Calculated properties

formula & space group & system & functional & remark & result \\
\hline
In2GaAlN4 & Cm & +2.25% uniaxial strain along [100], other dimensions held & GFN1-xTB (tight binding) & - & total energy per atom referenced to zero strain 3.255 meV per atom; applied uniaxial stress (σ > 0 for tension) 3.162 GPa \\
SnSi2O6 & C222 & +1.6% biaxial strain in the (001) plane & HSE06@PBE & - & calculated band gap E_g 5.16 eV \\
ordered Sn0.5Ge0.3Si0.2 & No. 8 & - & GGA-PBE & doubtful & average DOS within approximately ±0.2 eV of the Fermi level 0.063 states/eV per atom \\
rutile MoO2 & - & optimized at 5 GPa from an initial P-421m cell & GGA-PBE & - & magnetic moment per atom 0.66 μ_B/atom \\
B2NSb & No. 12 & - & PET-OMat-S (machine-learned potential) & doubtful: it includes the strain energy of another functional's geometry & ΔH_f 0.20 eV per atom \\
hcp Ag & No. 194 & starting from hexagonal close packing & WC & - & average DOS within approximately ±0.2 eV of the Fermi level 0.286 states/eV per atom; mean Fermi speed 13.39 10⁵ m/s \\
AlH3 & No. 167 & -2.4% equibiaxial strain in (0001) & GGA-PBEsol & - & CBM effective mass 0.32 m_0 \\
Ni3Fe & No. 59 & - & r²SCAN & doubtful: it includes the strain energy of another functional's geometry & energy difference ΔE with respect to the R-3m phase -83.56 meV per atom \\